crystal & symmetry & case & theory & theoretical smallest direct gap [eV] \\
\hline
monoclinic Ga$_{4}$NP$_{2}$As & No. 8 & uniaxially strained by +3% along [001] & HSE12 & 0.476 \\
tetragonal ordered Sn$_{0.625}$Ge$_{0.375}$O & No. 99 & +1.2% biaxial strain parallel to (001) & HSE06@PBE & 2.016 \\
MgHg4Zn3Se8 & P3m1 & - & GW (G0W0@r2SCAN) & 0.691 \\
M'-lutetium tantalate & - & (100) biaxial strain, ε$_{∥}$ = +2%, ε$_{⊥}$ = 0 & HSEsol & 5.947 \\